Computed values

the reaction Ir(acac)3(g) + 24 N2O(g) → Ir(s) + 15 CO2(g) + 21/2 H2(g) + 24 N2(g) (acac: acetylacetonate) was studied in RPBE//rev-vdW-DF2 (remark: this method missed its lab check, putting depositions too far uphill), where its electronic reaction energy ΔEr equals -56.06 eV, its Gibbs free energy of reaction at 200 °C and 1 bar partial pressure of each gas equals -75.41 eV, its Gibbs free energy of reaction at 300 °C and 1 bar partial pressure of each gas equals -78.78 eV and its Gibbs free energy of reaction at 400 °C and 1 bar partial pressure of each gas equals -82.22 eV.
the reaction Ir(EtCp)(cod)(g) + 1/2 Si2Cl6(g) + 4 H2(g) → IrSi(s) + cyclo[C(CHCH3)CHCHCHCH](g) + 2 C2H4(g) + C2H2(g) + 2 CH4(g) + 3 HCl(g) (cod: 1,5-cyclooctadiene) was studied in optB88-vdW//rev-vdW-DF2 (remark: this method missed its lab check, putting depositions too far uphill), where its electronic reaction energy ΔEr equals 2.96 eV, its Gibbs free energy of reaction at 200 °C and 1 bar partial pressure of each gas equals -0.35 eV, its Gibbs free energy of reaction at 300 °C and 1 bar partial pressure of each gas equals -1.04 eV and its Gibbs free energy of reaction at 400 °C and 1 bar partial pressure of each gas equals -1.72 eV.
Within r2SCAN+rVV10//rev-vdW-DF2, the reaction Ru(EtCp)(dmpd)(g) + 6 HCHO(g) → Ru(s) + 7 C2H2(g) + 6 CO(g) + 9 H2(g) (dmpd: 2,4-dimethylpentadienyl) (remark: this method missed its lab check, putting depositions too far uphill) is found to have an electronic reaction energy ΔEr of 21.34 eV, a Gibbs free energy of reaction at 200 °C and 1 bar partial pressure of each gas of 8.74 eV, a Gibbs free energy of reaction at 300 °C and 1 bar partial pressure of each gas of 6.59 eV and a Gibbs free energy of reaction at 400 °C and 1 bar partial pressure of each gas of 4.42 eV.
Within optB88-vdW//rev-vdW-DF2, the reaction 1/2 [RhCl(CO)2]2(g) + HCHO(g) → Rh(s) + 3 CO(g) + 1/2 H2(g) + HCl(g) (remark: this method missed its lab check, putting depositions too far uphill) is found to have an electronic reaction energy ΔEr of 2.00 eV, a Gibbs free energy of reaction at 200 °C and 1 bar partial pressure of each gas of -0.24 eV, a Gibbs free energy of reaction at 300 °C and 1 bar partial pressure of each gas of -0.64 eV and a Gibbs free energy of reaction at 400 °C and 1 bar partial pressure of each gas of -1.05 eV.